Crystal	Symmetry	Theory	Result
Ir3Se2I5	P-1, #2	r²SCAN+D4	density 7.88 g cm⁻³
CsU2Bi2	Cmcm, #63	PBE	density 8.81 g cm⁻³; E_hull (compound itself excluded from the hull) 197 meV per atom; atomisation energy per atom 3.64 eV/atom